Calculated properties

Q: What does r2SCAN give for a Re substitutional on Hf in baddeleyite-type HfO<sub>2</sub> (M<sub>tot</sub> = 1 μ_B at q = +2, M<sub>tot</sub> = 2 μ_B at q = +1)?
A: The mass-weighted structural difference ΔQ = (Σ m<sub>i</sub> ΔR_i²)^½ between charge states +2 and +1 is 1.96 amu^½ Å and the largest atomic displacement between the +2 and +1 charge states is 0.09 Å.

Task: estimate the HISS result for a Ti substitutional on Si in 4H-SiC (k configuration on the Si sublattice, M(q = 0) = 0 μ_B, M(q = -1) = 1 μ_B).
Answer: mass-weighted structural difference ΔQ = (Σ m<sub>i</sub> ΔR_i²)^½ between charge states 0 and -1 0.75 amu^½ Å and largest atomic displacement between the 0 and -1 charge states 0.08 Å

Q: What does HISS give for an As substitutional on Si in β-Si<sub>3</sub>N<sub>4</sub> (M<sub>tot</sub> = 0 μ_B at q = +1, M<sub>tot</sub> = 1 μ_B at q = 0) (remark: one charge is never the lowest (negative U))?
A: The mass-weighted structural difference ΔQ = (Σ m<sub>i</sub> ΔR_i²)^½ between charge states +1 and 0 is 2.10 amu^½ Å and the largest atomic displacement between the +1 and 0 charge states is 0.23 Å.

Q: What does r2SCAN give for interstitial F next to interstitial H in alpha-quartz SiO2 [P3221] (net spin 1 μB at charge -1 and 0 μB at charge -2) (remark: one charge is never the lowest (negative U); the pair isn't bound at some charges)?
A: The mass-weighted structural difference ΔQ = (Σ m<sub>i</sub> ΔR_i²)^½ between charge states -1 and -2 is 3.55 amu^½ Å and the largest atomic displacement between the -1 and -2 charge states is 0.34 Å.

Q: What does r2SCAN give for a vacancy–Li defect pair (V<sub>Si</sub>–Li<sub>i</sub>) in Si (M<sub>tot</sub> = 2 μ_B at q = +1, M<sub>tot</sub> = 3 μ_B at q = 0) (remark: the spin is unsure)?
A: The mass-weighted structural difference ΔQ = (Σ m<sub>i</sub> ΔR_i²)^½ between charge states +1 and 0 is 2.57 amu^½ Å and the largest atomic displacement between the +1 and 0 charge states is 0.56 Å.

Q: What does HISS give for Pt on Ga's site in wurtzite GaN [P63mc] (net spin 3 μB at charge 0 and 2 μB at charge -1)?
A: The mass-weighted structural difference ΔQ = (Σ m<sub>i</sub> ΔR_i²)^½ between charge states 0 and -1 is 3.27 amu^½ Å and the largest atomic displacement between the 0 and -1 charge states is 0.22 Å.